Simulation summary

Crystal & Space group & Functional & Result & expt. \\
\hline
TaIrCoCu & #216 & r²SCAN & density of states within about 0.2 eV of the Fermi level 0.339 states/eV per atom; mean Fermi velocity 3.181 10⁵ m/s; shear modulus (Hill average) 63.20 GPa; Young's modulus (Hill average) 175.3 GPa; elastic constant C11 283.5 GPa; elastic constant C12 244.3 GPa & - \\
NaBrF & #139 & WC & volume 18.9 Å³/atom & - \\
Co4RuNiAl2 & #65 & r2SCAN-L & density of states within about 0.2 eV of the Fermi level 1.118 states/eV per atom; spin polarisation near the Fermi level -40.29 %; largest spin moment on one atom 1.050 μB & - \\
MoSe2 & #12 & LDA & energy of formation -0.57 eV/atom & MoSe2 (P63/mmc): formation enthalpy = -0.8098 eV/atom (298 K, fluorine combustion calorimetry) \\